Simulation summary

Task: estimate the PBEsol on HSE06 geometries result for a Ca_{Al} center in alpha-Al₂O₃ in #167 (charge +1, spin 1, about C1 symmetry, nucleus: O with 4 Al at 1.87 to 2.16 Å and 1 O at 2.14 Å, with the most spin, mean of 2 alike).
Answer: a_iso(¹⁷O) -17.4 MHz, axial component of the ¹⁷O hyperfine tensor, (A∥ − A_iso)/2 -29.8 MHz, quadrupolar coupling constant χ of oxygen-17 -5.74 MHz and site spin magnetisation (Voronoi-cell integration) 0.371 electrons

Task: estimate the DFT-HSE06 result for a Hf_{Mg} center in MgO in #225 (charge +1, spin 1/2, about D4h symmetry, nucleus: O with 5 Mg at 2.07 to 2.14 Å and 1 Hf at 2.17 Å, 2.17 Å from the atom with the most spin, mean of 4 alike).
Answer: a_iso(¹⁷O) -0.27 MHz, axial component of the ¹⁷O hyperfine tensor, (A∥ − A_iso)/2 -7.29 MHz, quadrupolar coupling constant χ of oxygen-17 0.95 MHz, asymmetry parameter η 0.46, site spin magnetisation (Voronoi-cell integration) 0.065 electrons and p-orbital spin population in the atom's PAW sphere 0.020 electrons

Task: estimate the PBEsol on HSE06 geometries result for the W_{Hf}–Hᵢ center in HfZrO₄ in #7 (polar orthorhombic phase, Hf and Zr in alternate (001) planes, charge -1, spin 1, about C1 symmetry, nucleus: O with 1 W at 2.10 Å, 1 Hf at 2.14 Å and 1 Zr at 2.14 Å, 2.1 Å from the atom with the most spin).
Answer: a_iso(¹⁷O) -0.19 MHz, axial component of the ¹⁷O hyperfine tensor, (A∥ − A_iso)/2 -2.84 MHz, quadrupolar coupling constant χ of oxygen-17 -2.25 MHz and site spin magnetisation (Voronoi-cell integration) 0.070 electrons

Task: estimate the DFT-HSE06 result for a Bi_{Sn} center in rutile SnO₂ (charge 0, spin 1/2, about D2h symmetry, nucleus: O with 2 Sn at 2.05 Å and 1 Bi at 2.18 Å, 2.18 Å from the atom with the most spin, mean of 4 alike).
Answer: a_iso(¹⁷O) -73.9 MHz, axial component of the ¹⁷O hyperfine tensor, (A∥ − A_iso)/2 -18.6 MHz, quadrupolar coupling constant χ of oxygen-17 6.74 MHz, asymmetry parameter η 0.11, site spin magnetisation (Voronoi-cell integration) 0.112 electrons and spin-up minus spin-down s occupation in the atom's PAW sphere 0.009 electrons

Q: What does r²SCAN on HSE06 geometries give for a F_{O} center in zircon (ZrSiO₄) (charge 0, spin 1/2, about Cs symmetry, nucleus: O with 1 Si at 1.62 Å and 2 Zr at 2.12 to 2.19 Å, 2.12 Å from the atom with the most spin) (remark: this charge is never the stable one; in a test radical the isotropic part was over 25% off the all-electron value)?
A: The a_iso(¹⁷O) is 0.08 MHz and the axial component of the ¹⁷O hyperfine tensor, (A∥ − A_iso)/2 is -1.49 MHz.

Task: estimate the DFT-HSE06 result for the N_{O}–N_{O} center in cubic Y₂O₃ in #206 (charge -1, spin 1/2, about C2 symmetry, nucleus: O with 4 Y at 2.28 to 2.32 Å, 4.59 Å from the atom with the most spin, mean of 2 alike) (remark: this charge is never the stable one).
Answer: a_iso(¹⁷O) -4.02 MHz, axial component of the ¹⁷O hyperfine tensor, (A∥ − A_iso)/2 -1.49 MHz, quadrupolar coupling constant χ of oxygen-17 -0.72 MHz, asymmetry parameter η 0.75, site spin magnetisation (Voronoi-cell integration) 0.009 electrons and spin-up minus spin-down s occupation in the atom's PAW sphere 0.001 electrons

Q: What does DD-PBE0 on HSE06 geometries give for the Y_{Ti}–Y_{Ti} center in anatase TiO₂ (charge -1, spin 1/2, about C1 symmetry, nucleus: O with 2 Ti at 2.05 to 2.25 Å and 1 Y at 2.37 Å, with the most spin)?
A: The a_iso(¹⁷O) is -40.6 MHz, the axial component of the ¹⁷O hyperfine tensor, (A∥ − A_iso)/2 is -128 MHz, the quadrupolar coupling constant χ of oxygen-17 is -14.4 MHz and the site spin magnetisation (Voronoi-cell integration) is 0.874 electrons.

Task: estimate the PBEsol on HSE06 geometries result for Hg on Zr's site in monoclinic ZrO2 in P21/c (charge -1, spin 1/2, about C1 symmetry, nucleus: O with 3 Zr at 2.05 to 2.16 Å, 2.68 Å from the atom with the most spin) (remark: this charge is never the stable one).
Answer: a_iso(¹⁷O) -2.35 MHz, axial component of the ¹⁷O hyperfine tensor, (A∥ − A_iso)/2 -4.76 MHz, quadrupolar coupling constant χ of oxygen-17 -0.35 MHz and site spin magnetisation (Voronoi-cell integration) 0.030 electrons

Task: estimate the DD-PBE0 on HSE06 geometries result for the Lu_{Hf}–W_{Hf} center in monoclinic HfO₂ in #14 (charge 0, spin 1/2, about C1 symmetry, nucleus: O with 1 W at 1.93 Å and 2 Hf at 2.15 to 2.17 Å, 1.93 Å from the atom with the most spin).
Answer: a_iso(¹⁷O) 3.49 MHz, axial component of the ¹⁷O hyperfine tensor, (A∥ − A_iso)/2 -5.58 MHz and site spin magnetisation (Voronoi-cell integration) 0.029 electrons

Task: estimate the r²SCAN on HSE06 geometries result for W on Ge's site in rutile GeO2 in P42/mnm (charge +1, spin 1/2, about D2h symmetry, nucleus: O with 3 Ge at 1.87 to 1.92 Å, 3.46 Å from the atom with the most spin, mean of 4 alike) (remark: in a test radical the isotropic part was over 25% off the all-electron value).
Answer: a_iso(¹⁷O) -7.20 MHz and axial component of the ¹⁷O hyperfine tensor, (A∥ − A_iso)/2 -1.10 MHz

Q: What does r²SCAN on HSE06 geometries give for Hf on La's site next to a vacancy of La in hexagonal La2O3 in P-3m1 (charge -1, spin 1/2, about C1 symmetry, nucleus: O with 1 O at 2.20 Å and 5 La at 2.50 to 2.86 Å, with the most spin) (remark: this charge is never the stable one; not fully relaxed; in a test radical the isotropic part was over 25% off the all-electron value)?
A: The a_iso(¹⁷O) is -110 MHz and the axial component of the ¹⁷O hyperfine tensor, (A∥ − A_iso)/2 is -79.1 MHz.

Task: estimate the r²SCAN on HSE06 geometries result for the Ga_{In}–N_{O} center in bixbyite In₂O₃ (charge +2, spin 1/2, on the In site with 6 O at a mean 2.19 Å, about C1 symmetry, nucleus: O with 1 N at 1.36 Å and 2 In at 2.26 to 2.34 Å, 1.36 Å from the atom with the most spin) (remark: in a test radical the isotropic part was over 25% off the all-electron value).
Answer: a_iso(¹⁷O) -37.0 MHz and axial component of the ¹⁷O hyperfine tensor, (A∥ − A_iso)/2 -37.5 MHz

Q: What does DFT-HSE06 give for an Os_{Ga} center in β-Ga₂O₃ (charge +1, spin 1, on the Ga site with 6 O at a mean 2.00 Å, about Cs symmetry, nucleus: O with 2 Ga at 1.86 to 1.97 Å and 1 Os at 1.99 Å, 1.99 Å from the atom with the most spin, mean of 2 alike)?
A: The a_iso(¹⁷O) is -4.76 MHz, the axial component of the ¹⁷O hyperfine tensor, (A∥ − A_iso)/2 is -6.87 MHz, the quadrupolar coupling constant χ of oxygen-17 is 4.88 MHz, the asymmetry parameter η is 0.59, the site spin magnetisation (Voronoi-cell integration) is 0.079 electrons and the spin-up minus spin-down s occupation in the atom's PAW sphere is 0.001 electrons.

Task: estimate the DD-PBE0 on HSE06 geometries result for a Tc_{Ti} center in antiferrodistortive SrTiO₃ (charge +1, spin 1, about C1 symmetry, nucleus: O with 2 Ti at 1.87 to 2.04 Å and 2 Sr at 2.73 Å, 4.37 Å from the atom with the most spin, mean of 2 alike) (remark: some of the distortion may be the host's own).
Answer: a_iso(¹⁷O) -0.52 MHz, axial component of the ¹⁷O hyperfine tensor, (A∥ − A_iso)/2 -0.62 MHz, quadrupolar coupling constant χ of oxygen-17 -0.84 MHz and site spin magnetisation (Voronoi-cell integration) 0.007 electrons

Q: What does DFT-HSE06 give for N on O's site next to P on Si's site in HfSiO4 in I41/amd (charge +1, spin 1/2, about Cs symmetry, nucleus: O with 1 P at 1.54 Å and 2 Hf at 2.18 to 2.42 Å, 2.42 Å from the atom with the most spin)?
A: The a_iso(¹⁷O) is 0.40 MHz, the axial component of the ¹⁷O hyperfine tensor, (A∥ − A_iso)/2 is -3.57 MHz, the quadrupolar coupling constant χ of oxygen-17 is -5.40 MHz, the asymmetry parameter η is 0.14, the site spin magnetisation (Voronoi-cell integration) is 0.018 electrons and the p-orbital spin population in the atom's PAW sphere is 0.017 electrons.

Q: What does DFT-HSE06 give for a Bi_{Si} center in α-quartz SiO₂ (charge 0, spin 1/2, about C1 symmetry, nucleus: O with 1 Si at 1.62 Å and 1 Bi at 2.11 Å, with the most spin)?
A: The a_iso(¹⁷O) is -77.6 MHz, the axial component of the ¹⁷O hyperfine tensor, (A∥ − A_iso)/2 is -52.2 MHz, the site spin magnetisation (Voronoi-cell integration) is 0.299 electrons, the spin-up minus spin-down s occupation in the atom's PAW sphere is 0.011 electrons and the p-orbital spin population in the atom's PAW sphere is 0.266 electrons.